DFT results

According to r2SCAN on HSE06 geometries, interstitial Ti in wurtzite GaN [P63mc] (charge +2, spin 1, about C3v symmetry, nucleus: Ga with 4 N at 1.94 to 1.98 Å, 3.79 Å from the atom with the most spin, mean of 3 alike) has a ⁶⁹Ga quadrupole coupling constant of 8.59 MHz and a net spin within the atom's Voronoi cell of 0.004 electrons.
At the HISS level, oxygen vacancy near the a-Al₂O₃/a-InGa₃Zn₂O₈ interface (at a depth of 4.9 Å in amorphous InGa₃Zn₂O₈ from interface 1, with 1 Ga, 1 In and 1 Zn nearest neighbors, EF = E_VBM of a-InGa₃Zn₂O₈, relative to molecular O₂) (remark: one site in one model; not checked against measurements) shows an E^f (q = +1) of 0.50 eV and an E^f (q = 0) of 3.81 eV.
According to r2SCAN, an O atom (bonded to 2 Ga and 1 Zn; 3.84 Å from the defect) at an O vacancy holding two H (charge +2; as one H on metal and a hydroxyl; the missing O was bonded to 2 Ga and 1 Zn; nearest metals Ga at 1.8 Å, Ga at 1.9 Å, Zn at 2.5 Å, Zn at 3.9 Å and Ga at 3.9 Å) in InGaZnO₄ in the amorphous state (remark: not checked against measurements; a learned potential made the glass; without the cell's charged background, about 0.2 eV higher per unit of positive charge; with the core hole its sign may differ) has an O 1s BE shift (initial state only) vs. mean O BE of the defect-free film of 0.39 eV and an initial-state contribution to the O 1s binding energy shift, referenced to the same atom with no defect present of -0.30 eV.
At the rev-vdW-DF2 level, the band of the scissor of NH2 bonded to Si (2 modes per cell) at the reacting site after the step N-H* + Si(nPr)Cl3 → N-Si(nPr)Cl2* + HCl on β-Si₃N₄(0001) with surface densities of 6.0 nm⁻² for NH₂ and 6.0 nm⁻² for NH (computational cell 1.5 nm² in area) (remark: not checked against measurements; the product may have lower forms) shows an infrared band strength per cell for out-of-plane polarisation of 26 km/mol.
According to r2SCAN+rVV10, the reaction MoO2Cl2 → MoOCl2* + O* at a full inhibitor layer of methanesulfonic acid (bound by MeSO3H → CH3SO3* + ½ H2; 5.9 per nm²) on bare Mo(110) (1.54 nm² cell) (remark: not checked against measurements; includes a rearrangement of the surface; the inhibitors move aside, over an unknown barrier) has a final-state energy with products adsorbed, relative to reactants at infinite separation of -1.07 eV.
According to r2SCAN molecular dynamics, the recoil ejection of F from the surface of HF-modified Si(100) (3.4 HF nm⁻² added to the bare p(2×2) buckled-dimer surface) (topmost F, bonded to 1 surface Si atom, initial velocity along the outward normal, 1.18 nm² supercell, T = 0 K) (remark: not checked against measurements) has an estimated kinetic energy remaining in the outward motion of F once free of the surface, given a recoil of 6.819 eV of 0.16 eV and an estimated kinetic energy remaining in the outward motion of F once free of the surface, given a recoil of 8.42 eV of 2.06 eV.
According to ωB97M-V//ωB97X-D3(BJ), the production of OCH₂CF₃⁻ plus TiCl₃ by dissociative attachment of a free electron to vapor-phase TiCl₃(OCH₂CF₃) (remark: not checked against measurements) has an Eth (thermochemical, 0 K) of 1.33 eV.
According to transition-state theory on r2SCAN+rVV10, the reaction Si-Si + H2 → Si-H + H-Si of one molecule with one Si-Si bond in a-SiC:H (42 at.% H, Si₄₀C₄₄H₆₀) (selected typical bond: 2.41 Å, target Si coordination: 3 C and 1 Si, leaving Si coordination: 3 C and 1 Si, angles to the bond at the leaving atom: 100°, 104°, 118°) (remark: not checked against measurements; the glass is a bond-switching model; other bonds change too; may be several orders of magnitude too high; the highest of 4 saddles; the search may have missed a lower form; no tunnelling or back reaction) has a log10 per-bond rate (s⁻¹, equilibrated with 1 bar of gas, 25 °C) of -62.1.
According to r2SCAN+rVV10, anatase TiO2 with 4 interstitial H and 1 Ti vacancy in 8 formula units (most stable of the configurations tested, unstressed, P1 space group) (remark: not checked against measurements) has a proportion of the valence band edge derived from oxygen states of 0.98 and a relative contribution of Ti orbitals to the CB edge of 0.98.
At the r2SCAN level, polar o-HfO₂ co-doped with cation-site Al (3.12%) and anion-site F (1.56%) (zero stress, single Hf₃₁AlO₆₃F SQS, homogeneous polarization switching via Pbcm, O ions crossing the cation planes) (remark: not checked against measurements) shows a ferroelectric switching barrier of 173.8 meV per formula unit, an energy of the polarization-reversed state with respect to the starting state, for a fixed dopant arrangement of 0.0 meV per formula unit and a Ps along c (ΔP/2) of 71.3 μC/cm2.
At the r2SCAN+rVV10 level, a short-circuited Ru(0001)/Hf₀.₅Zr₀.₅O₂(111)/Ru(0001) capacitor with a polar Pca2_1 film (6 cation planes thick, ordered alloy, hcp Ru strained to fit the film, abrupt single-domain model, polarization counted from cubic fluorite, with 1 O added for each outermost cation at its top interface, polarized toward the top interface) (remark: not checked against measurements) shows an n-type Schottky barrier shift at the top interface with respect to the stoichiometric case of 0.62 eV.
At the B2GP-PLYP-D3(BJ)//ωB97X-D3(BJ) level, F atom loss from gaseous InF₂(NH₂) to form InF(NH₂) (remark: not checked against measurements) shows a bond dissociation energy (BDE) at 0 K of 4.57 eV.